Computed values

| compound | space group | theory | result |
|---|---|---|---|
| Ag2In8Ga3 | Cmmm | r2SCAN | interband ε2 at 0.5 eV 188; interband ε2 at 0.75 eV 113; interband ε2 at 1 eV 81; interband ε2 at 1.25 eV 61; interband ε2 at 1.5 eV 40; interband ε2 at 2 eV 20 |
| Ba2Sn7 | R-3m, no. 166 | r2SCAN | interband ε2 at 3 eV 10; interband ε2 at 5 eV 3.6 |
| Ga2Pd6Sb | P-62m, no. 189 | r2SCAN | interband ε2 at 0.5 eV 58; interband ε2 at 0.75 eV 29; interband ε2 at 1 eV 19; interband ε2 at 1.25 eV 21; interband ε2 at 1.5 eV 21; interband ε2 at 2 eV 20 |
| AgInY | P-62m, no. 189 | r2SCAN | interband ε2 at 3 eV 17; interband ε2 at 5 eV 4.8 |
| AsBaCu2Sb | P4/nmm, no. 129 | r2SCAN | interband ε2 at 0.5 eV 52; interband ε2 at 0.75 eV 29; interband ε2 at 1 eV 12; interband ε2 at 1.25 eV 6.4; interband ε2 at 1.5 eV 5.5; interband ε2 at 2 eV 5.5 |
| AuGe3La2Pd4 | P-4m2, no. 115 | r2SCAN | interband ε2 at 0.5 eV 75; interband ε2 at 0.75 eV 51; interband ε2 at 1 eV 29; interband ε2 at 1.25 eV 22; interband ε2 at 1.5 eV 14; interband ε2 at 2 eV 12 |
| In4Rh2Y3 | P-6, no. 174 | r2SCAN | interband ε2 at 0.5 eV 64; interband ε2 at 0.75 eV 40; interband ε2 at 1 eV 18; interband ε2 at 1.25 eV 20; interband ε2 at 1.5 eV 20; interband ε2 at 2 eV 21 |
| GaHfNi | P-62c, no. 190 | r2SCAN | interband ε2 at 3 eV 18; interband ε2 at 5 eV 10 |
| CoGaSn | F-43m, no. 216 | r2SCAN | interband ε2 at 0.5 eV 43; interband ε2 at 0.75 eV 15; interband ε2 at 1 eV 14; interband ε2 at 1.25 eV 16; interband ε2 at 1.5 eV 13; interband ε2 at 2 eV 15 |
| BiLa4SSe2 | Imma, no. 74 | r2SCAN+rVV10 | interband ε2 at 3 eV 5.9; interband ε2 at 5 eV 7.2 |
| GaIrPdZn | P4mm, no. 99 | r2SCAN | interband ε2 at 0.5 eV 24; interband ε2 at 0.75 eV 16; interband ε2 at 1 eV 18; interband ε2 at 1.25 eV 21; interband ε2 at 1.5 eV 20; interband ε2 at 2 eV 15 |
| CaPt3Ga2 | P6/mmm | r2SCAN | interband ε2 at 0.5 eV 35; interband ε2 at 0.75 eV 55; interband ε2 at 1 eV 39; interband ε2 at 1.25 eV 22; interband ε2 at 1.5 eV 19; interband ε2 at 2 eV 11 |
| BeGe2La | Cmcm, no. 63 | r2SCAN | interband ε2 at 3 eV 16; interband ε2 at 5 eV 9.6 |
| Ir8Y3Zn | R3m, no. 160 | r2SCAN | interband ε2 at 0.5 eV 94; interband ε2 at 0.75 eV 72; interband ε2 at 1 eV 54; interband ε2 at 1.25 eV 47; interband ε2 at 1.5 eV 40; interband ε2 at 2 eV 40 |
| YZnIn | P63mc | r2SCAN | interband ε2 at 3 eV 14; interband ε2 at 5 eV 7.6 |
| Ni2SnSr | R-3m, no. 166 | r2SCAN | interband ε2 at 0.5 eV 1.9; interband ε2 at 0.75 eV 2.5; interband ε2 at 1 eV 5.8; interband ε2 at 1.25 eV 15; interband ε2 at 1.5 eV 11; interband ε2 at 2 eV 9.7 |
| InIr2Y6 | Immm, no. 71 | r2SCAN | interband ε2 at 3 eV 10; interband ε2 at 5 eV 7.1 |
| Ca3PtSi3 | C2/m, no. 12 | r2SCAN | interband ε2 at 0.5 eV 26; interband ε2 at 0.75 eV 18; interband ε2 at 1 eV 14; interband ε2 at 1.25 eV 11; interband ε2 at 1.5 eV 12; interband ε2 at 2 eV 12 |
| CoFeIr2 | I-4m2, no. 119 | r2SCAN | interband ε2 at 0.5 eV 113; interband ε2 at 0.75 eV 79; interband ε2 at 1 eV 56; interband ε2 at 1.25 eV 44; interband ε2 at 1.5 eV 36; interband ε2 at 2 eV 41 |
| Pd2Sc5 | Ibam, no. 72 | r2SCAN | interband ε2 at 3 eV 8.7; interband ε2 at 5 eV 8.6 |
| MgPd8Sb2 | Immm | r2SCAN | interband ε2 at 0.5 eV 65; interband ε2 at 0.75 eV 41; interband ε2 at 1 eV 40; interband ε2 at 1.25 eV 36; interband ε2 at 1.5 eV 27; interband ε2 at 2 eV 19 |
| Hg5Mn2 | P4/mbm, no. 127 | r2SCAN | interband ε2 at 0.5 eV 113; interband ε2 at 0.75 eV 60; interband ε2 at 1 eV 50; interband ε2 at 1.25 eV 43; interband ε2 at 1.5 eV 34; interband ε2 at 2 eV 27 |
| BiGaSn2 | P4/mmm, no. 123 | r2SCAN+rVV10 | interband ε2 at 3 eV 14; interband ε2 at 5 eV 1.9 |
| BaGePt4 | C2/m, no. 12 | r2SCAN | interband ε2 at 3 eV 13; interband ε2 at 5 eV 6.1 |